r2SCAN+U run on Mn2O3 [P-31c] finished: net magnetic moment μ = 1.0 μB per atom
r2SCAN+rVV10 run on Pb2OIF [Cmme] finished: E_f = -1.6 eV atom⁻¹
r2SCAN+rVV10 run on SmBiPo [P4/nmm] finished: cell volume per atom = 32 A^3/atom
r²SCAN run on Ir2Si [I4/mmm] finished: net magnetic moment μ = 0.0 μB per atom
r2SCAN+rVV10 run on ordered CuIn0.5Ga0.5Se2 [I-4] finished: E_f = -0.5 eV atom⁻¹
r²SCAN run on ordered K0.5Na0.5C [P213] finished: cell volume per atom = 22 A^3/atom
r²SCAN run on Mn2O(AsO4) [C2/c] finished: largest atomic magnetic moment = 4.12 Bohr magnetons, magnetic polarization J = 0.00 T, FM stabilisation energy against the most favourable competing order = -39 meV per magnetic atom
r²SCAN run on LaSeS [P21/c] finished: volumetric mass density = 5.62 g/cm^3, signed distance to the hull of all other phases (positive above) = -15 meV per atom, cohesive energy = 5.24 eV atom⁻¹
r²SCAN run on Cs2CuBeF6 [P21/m] finished: E_f = -2.9 eV atom⁻¹
r2SCAN+rVV10 run on Sb8Te9 [R-3m] finished: E_f = -0.1 eV atom⁻¹
r²SCAN run on Ni3C [R-3c] finished: volumetric mass density = 8.15 g/cm^3, signed distance to the hull of all other phases (positive above) = 76 meV per atom, cohesive energy = 5.32 eV atom⁻¹, electronic density of states at the Fermi level N(EF) = 0.67 per eV per atom; vs measured: Ni3C (trigonal, R-3c): density = 7.957 g/cm³
r2SCAN+rVV10 run on PbFCl-type PbIF finished: volumetric mass density = 7.43 g/cm^3, signed distance to the hull of all other phases (positive above) = -18 meV per atom, cohesive energy = 3.50 eV atom⁻¹
r²SCAN run on Bi3SbF12 [Pm] finished: E_f = -2.6 eV atom⁻¹
r2SCAN+U+rVV10 run on Fe4Br7F3 [P1] finished: net magnetic moment μ = 0.0 μB per atom
r²SCAN run on Mn2Ir [P4/mmm] (remark: the magnetic order is undecided) finished: net magnetic moment μ = 0.1 μB per atom
r²SCAN run on CsGd2Pt7 [R-3m] finished: E_f = -0.7 eV atom⁻¹